Simulation summary

r2SCAN+rVV10 gives rock-salt LiI(100) deposited on cubic ZrO$_{2}$(111) a W$_{sep}$ of 0.34 J/m2, a shortest nearest-neighbour distance across the interface of 2.00 Å and an interfacial dipole of 0.71 eV.

r2SCAN+rVV10 gives monoclinic TiO(20$\bar{1}$) deposited on hexagonal InGaO$_{3}$(10$\bar{1}$0) (remark: this method failed a lab check: work of separation) a W$_{sep}$ of 2.04 J/m2.

r2SCAN+rVV10 predicts that a TiN(001)/ZrSi$_{2}$(111) stack has a W$_{sep}$ of 1.28 J/m2, an effective work of adhesion min(W$_{sep}$, 2γ_metal) of 1.28 J/m2, a contact angle θ of 106 degrees and a vertical distance across the interface of 1.73 Å.

r2SCAN+rVV10 predicts that an Al(111)/MoO$_{2}$(100) stack (remark: this method failed its lab check) has a W$_{sep}$ of 1.76 J/m2 and an effective work of adhesion min(W$_{sep}$, 2γ_metal) of 1.76 J/m2.

r2SCAN+rVV10 gives P6/mmm YSi2(10-11) on P63/mcm Ta5N6(10-10) a W$_{sep}$ of 2.85 J/m2, a shortest nearest-neighbour distance across the interface of 2.45 Å and a junction contact potential of 0.10 eV.

r2SCAN+rVV10 gives P-3m1 Ag2F(01-11) on F-43m BN(110) (remark: this method failed a lab check: work of separation) a W$_{sep}$ of 0.96 J/m2.

r2SCAN+rVV10 gives orthorhombic HfTe$_{5}$(010) deposited on cubic YMg(100) a W$_{sep}$ of 1.26 J/m2, a shortest nearest-neighbour distance across the interface of 2.65 Å and a junction contact potential of 0.87 eV.

r2SCAN+rVV10 predicts that Cr(110) on SnO2(110) (rutile structure) (remark: this method failed its lab check) has a W$_{sep}$ of 2.74 J/m2, an effective work of adhesion min(W$_{sep}$, 2γ_metal) of 2.74 J/m2 and a contact angle θ of 97 degrees.

r2SCAN+rVV10 predicts that R-3m NaInSe2(10-14) on P-3m1 La2O2Se(01-11) has a W$_{sep}$ of 0.81 J/m2, a shortest nearest-neighbour distance across the interface of 2.27 Å and an interfacial dipole of 0.68 eV.

r2SCAN+rVV10 gives orthorhombic Hf$_{3}$AlN(001) deposited on hexagonal PtSn(10$\bar{1}$0) a W$_{sep}$ of 2.68 J/m2, a shortest nearest-neighbour distance across the interface of 2.79 Å and a junction contact potential of -0.85 eV.

r2SCAN+rVV10 gives cubic Tl2PtCl6(110) on top of cubic SiC2N4(110) a W$_{sep}$ of 0.25 J/m2, a shortest nearest-neighbour distance across the interface of 2.14 Å and an interfacial dipole of 0.59 eV.

r2SCAN+rVV10 gives cubic PbSe(100) deposited on tetragonal PdS(001) a W$_{sep}$ of 0.97 J/m2, a shortest nearest-neighbour distance across the interface of 2.41 Å and an interfacial dipole of -0.98 eV.